formula	symmetry	system	functional	result
CGa$_{4}$O$_{4}$	No. 82	+1.5% uniaxial strain along [110]	TASK	computed band gap 3.55 eV
AlAs$_{5}$B$_{4}$	No. 160	-	HSE03	computed band gap 0.42 eV
AlB2-type Si$_{2}$Y	-	+3.6% shear strain between [0001] and [1-100]	hybrid DFT (HSE06)	density of states within about 0.2 eV of the Fermi level 0.573 states/eV per atom; mean Fermi velocity 6.792 10⁵ m/s; energy relative to the unstrained cell 3.121 meV/atom; shear stress 1.612 GPa
CsScCdF6	P312	-	PET-MAD-S 1.6 (machine-learned potential)	lowest optical phonon at the zone centre (negative if imaginary) 61.03 cm⁻¹